Calculated properties

| formula | symmetry | functional | remark | mixing enthalpy with respect to C2/m ScBi₂S₄Cl and C2/m ScBi₂Se₄Cl [meV/atom] |
|---|---|---|---|---|
| ScBi₂Se₂S₂Cl | Cm | HSE06 | doubtful: it includes the strain energy of another functional's geometry | 4.187 |